Simulation summary

At the revTPSS level, K₃Ta₂AsS₁₁ (No. 9) shows a lattice constant a of 14.429 Å, a lattice constant b of 12.805 Å, a lattice constant c of 9.570 Å and a cell angle β of 98.94 degrees.